Compound  Space group  Case  Theory  Remark  Result
pseudomorphic Al on Pd(111)  -  1 monolayer  r2SCAN+rVV10  the program warned about an electronic state; the slab's magnetism may be an artefact  work function 4.57 eV; shortest distance from the first layer to substrate Pd 2.56 Å; Bader charge per atom of the first layer 0.88 e; magnitude of the top layer's Hirshfeld spin moment per atom 0.01 μB
Nb on free-standing graphene with an O_4 divacancy (O substituting rim carbons)  -  adatom at its adsorption site, supercell with 70 sheet atoms  r2SCAN+rVV10  -  work function (on the atom's side) 3.89 eV
adsorbed layer of atomic chlorine on NiSi(010) (Ni/Si-terminated, cell axes b < a < c)  -  lateral cell area: 1.16 nm²  rev-vdW-DF2  -  work function (0.9 per nm²) 5.15 eV; mean Bader charge per adsorbate (0.9 per nm²) -0.74 e; work function (3.5 per nm²) 5.43 eV; mean Bader charge per adsorbate (3.5 per nm²) -0.72 e; work function (5.2 per nm²) 5.50 eV; mean Bader charge per adsorbate (5.2 per nm²) -0.71 e
iridium  No. 225  suspended (111)-oriented film, 1.11 nm in thickness,, slab of 5 atomic layers, ordered N adlayer (7.8 atoms/nm²) on the top surface  r2SCAN  this method missed its lab check on elements' work functions; the adsorbed layer is unstable against desorbing as molecules  work function (mean of the top and bottom faces) 5.90 eV